Simulation summary

When C24H14 (P21/c, monoclinic) is calculated with r2SCAN+rVV10 shifted to the HSE06 gap, the onset of direct absorption at 10 per μm is 1.37 eV, the direct absorption at 589 nm is 21 per μm and the efficiency of an ideal solar cell 0.5 μm thick by direct absorption is 24.0 %.

We ran r2SCAN shifted to the HSE06 gap on burnt lime (CaO) (Pm-3m, cubic) and found that its onset of direct absorption at 10 per μm is 5.08 eV, its direct absorption at 589 nm is 0.00 per μm and its efficiency of an ideal solar cell 0.5 μm thick by direct absorption is 0.0 %.

When Cs2NaVCl6 (Fm-3m) is calculated with r2SCAN+U+rVV10 shifted to the HSE06 gap, the onset of direct absorption at 10 per μm is 4.54 eV, the direct absorption at 589 nm is 0.00 per μm and the efficiency of an ideal solar cell 0.5 μm thick by direct absorption is 1.1 %.

When garnet-type Ge3O12Sc2Sr3 is calculated with r2SCAN shifted to the HSE06 gap, the onset of direct absorption at 10 per μm is 6.76 eV, the direct absorption at 589 nm is 0.00 per μm and the efficiency of an ideal solar cell 0.5 μm thick by direct absorption is 0.0 %.

We ran r2SCAN+U shifted to the HSE06 gap on Ti2V4O9 (P-3c1) and found that its onset of direct absorption at 10 per μm is 1.72 eV and its efficiency of an ideal solar cell 0.5 μm thick by direct absorption is 29.9 %.

We ran r2SCAN shifted to the HSE06 gap on Cs2KAuF6 (Fm-3m) and found that its onset of direct absorption at 10 per μm is 3.12 eV, its direct absorption at 589 nm is 0.00 per μm and its efficiency of an ideal solar cell 0.5 μm thick by direct absorption is 1.1 %.

When strontium dinitrate (Sr(NO3)2) (Pa-3, cubic) is calculated with r2SCAN shifted to the HSE06 gap, the onset of direct absorption at 10 per μm is 6.03 eV, the direct absorption at 589 nm is 0.00 per μm and the efficiency of an ideal solar cell 0.5 μm thick by direct absorption is 0.0 %.

We ran r2SCAN shifted to the HSE06 gap on gadolinium digermanate (Gd2Ge2O7) (Fd-3m, cubic) and found that its onset of direct absorption at 10 per μm is 5.80 eV, its direct absorption at 589 nm is 0.00 per μm and its efficiency of an ideal solar cell 0.5 μm thick by direct absorption is 0.0 %.